| Compound | Symmetry | System | Functional | ¹³C hyperfine A-tensor eigenvalue closest to zero [MHz] | ¹³C hyperfine tensor eigenvalue with the second-largest absolute value [MHz] | ¹³C hyperfine tensor eigenvalue with the largest absolute value [MHz] | Core polarisation term of the ¹³C isotropic HFCC [MHz] |
|---|---|---|---|---|---|---|---|
| 4H-carborundum | - | vacant carbon site complexed with a substitutional boron impurity at the carbon site, 4H polytype, charge 0, spin 1/2, on the quasi-cubic site of C and the quasi-cubic site of C, about C1 symmetry, nucleus: C with 4 Si at 1.87 to 1.88 Å, 4.87 Å from the atom with the most spin | HSE | 17.8 | 18.3 | 28.6 | -3.16 |
| C | Fd-3m | interstitial N, charge 0, spin 1/2, about C2v symmetry, nucleus: C with 1 N at 1.38 Å and 3 C at 1.49 to 1.60 Å, 2.17 Å from the atom with the most spin, mean of 2 alike | HSE | 53.2 | 54.6 | 69.4 | -3.48 |